{"compound": "Y2Ti2O5S2", "space_group": "I4/mmm", "system": "(101) surface, 11.1 Å film", "method": "r2SCAN", "ionization energy [eV]": 4.99}
{"compound": "(100) monoclinic TeSe5 surface", "space_group": "C2, #5", "system": "21.1 Å thick film", "method": "HSE06@PBE", "ionization energy [eV]": 5.74}
{"compound": "(010) monoclinic InBiS2 surface", "space_group": "C2/m, #12", "system": "3.7 Å thick film", "method": "LDA", "ionization energy [eV]": 5.40}
{"compound": "(100) tetragonal CsRbCaCl4 surface", "space_group": "I4mm, #107", "system": "13.3 Å thick film", "method": "PBEsol", "ionization energy [eV]": 6.12}